Compound; Symmetry; Case; Theory; Remark; Result; lab value
Ag₃Tl₂BiO₆; C2/m; -; HSE; -; lowest zone-centre optic mode frequency (negative when imaginary) 24.28 cm-1; -
BaIrNiCu; R3m; +0.8% (0001) biaxial strain; r2SCAN+rVV10; -; volume per atom 20.9 Å³ per atom; -
Mn2CdSi; P4/mmm; -; HSE; "doubtful; without LO-TO splitting"; highest-frequency Γ mode without LO–TO splitting 232 cm-1; -
Sc₃NiCu₂; Cmmm; -3% (001) biaxial strain; HSE; -; volume per atom 16.3 Å³ per atom; -
Cu2SiSe3; Imm2; -; r²SCAN; -; E_form -0.35 eV atom⁻¹; -
Mg₃ZnS₄; P4/mmm; -; LAK; -; volume per atom 17.5 Å³ per atom; -
RhPdAs; P4/nmm; -; SOGGA11; -; "mean density of states in a window of roughly ±0.2 eV centred on EF 0.159 states/eV per atom; Hill shear modulus 45.86 GPa; Hill Young's modulus EH 124.8 GPa; elastic modulus C11 205.0 GPa; elastic modulus C12 120.9 GPa; elastic modulus C13 104.8 GPa"; -
Mg₂Cd₂S₃Te; Cmmm; -; r²SCAN; -; lowest zone-centre optic mode frequency (negative when imaginary) 40.25 cm-1; -
SrGe₂Br₅Cl; Cm; -; r²SCAN; -; volume per atom 33.0 Å³ per atom; -
InGaAl₄P₂Bi₄; Cm; -; MS0; doubtful: the cell isn't fully relaxed; volume per atom 28.6 Å³ per atom; -
GaVO₄ (gallium vanadate); C2/m; -; GW (G0W0 from HSE06); -; calculated direct gap Eg,dir 4.510 eV; -
CuAu2AsTe4; I-42m; -; HSE; -; calculated bandgap energy 0.00 eV; -
Au₂ZnSnS₃Te; Cm; with the lattice vectors of Au₂CdSnS₃Te; PET-MAD-S 1.6 (machine-learned potential); -; lowest zone-centre optic mode frequency (negative when imaginary) 34.41 cm-1; -
D019 Fe₃Ga; -; +1.6% axial strain along [0001] at fixed cross-section; PET-OMat-S (machine-learned potential); -; "strain energy Es 2.256 meV per atom; longitudinal stress in uniaxial tension (+) or compression (−) 3.699 GPa"; -
CsKCdO₂; C2/m; -; GGA-PBEsol; -; "Hill shear modulus 15.73 GPa; Hill Young's modulus EH 39.32 GPa; Voigt-Reuss-Hill Poisson ratio ν_VRH 0.250; longitudinal acoustic velocity (polycrystalline average) 3.103 km s⁻¹; transverse sound velocity vt of the polycrystalline aggregate 1.792 km s⁻¹"; -
rock salt lead selenide; Fm3̄m; shear strain of +5.4% between the [001] and [110] directions; GGA-PBEsol; -; "strain energy Es 4.527 meV per atom; τ 0.947 GPa"; -
HfSiC2; Pmc21; -; vdW-DF3-opt2; -; volume per atom 12.7 Å³ per atom; -
alpha-germanium telluride; -; at 1 GPa; GGA-PBEsol; -; "lowest zone-centre optic mode frequency (negative when imaginary) 71.67 cm-1; lattice thermal conductivity parallel to c (300 K) 4.404 W/(m·K)"; GeTe (R3m) at ambient pressure: thermal conductivity 5.9 W/(m K)
Ta₅Rh₂; I4/mmm; -; HSE; -; mean density of states in a window of roughly ±0.2 eV centred on EF 0.667 states/eV per atom; -
IrAgCu₃; Cm; +3.6% (001) biaxial strain; GGA-PBEsol; without LO-TO splitting; highest-frequency Γ mode without LO–TO splitting 249 cm-1; -
YInCu₂O₄; P3̄m1; periodic 1/1 multilayer; PET-OMAD-S+D3(BJ) (machine-learned potential); -; Debye temperature derived from elastic moduli 323.8 K; -
Ni₇Ag; Fm3̄m; -; GGA-PBEsol; -; magnetization M 0.49 μB per atom; -
NbV₃CN₃; P3m1; with the lattice vectors of NbW₃CN₃; r²SCAN; -; "average nearest-neighbor distance 2.163 Å; mean distance between the vanadium site and the 6 closest atoms 2.168 Å"; -
Si₂Te; Cmcm; -; LDA; -; volume per atom 24.7 Å³ per atom; -
NaAg₃ZrSe₄; P4̄3m; +2% (111) biaxial strain; r²SCAN; -; "lowest zone-centre optic mode frequency (negative when imaginary) 34.94 cm-1; average ε∞ 5.185; direction-averaged n(0) 2.277"; -
Ni₂CuAl₃; Cmmm; -; GGA-PBEsol; -; volume per atom 12.1 Å³ per atom; -
Li₂InGaSe₂Te₂; C2; -; GGA-PBEsol; -; K0 31 GPa; -
MgZn₂Te₃; Imm2; -; r²SCAN; -; volume per atom 30.3 Å³ per atom; -
Cs5H4F; C2/m; -; HSE; -; E_form -0.69 eV atom⁻¹; -
CaAgGeSi₂; I4mm; -; HSE; -; mean density of states in a window of roughly ±0.2 eV centred on EF 0.198 states/eV per atom; -
Ni₂CuGa₃; P3̄m1; -; r²SCAN; -; mean density of states in a window of roughly ±0.2 eV centred on EF 0.281 states/eV per atom; -
Sc₂B; P3̄m1; with the lattice vectors of Sc₂C; rVV10; -; "mean density of states in a window of roughly ±0.2 eV centred on EF 1.490 states/eV per atom; Fermi velocity averaged over the Fermi surface 2.093 10⁵ m/s"; -